Al6P3As2Sb (P3m1), with the lattice vectors of Ga6P3As2Sb / HLE17 / calculated minimum direct band gap 1.141 eV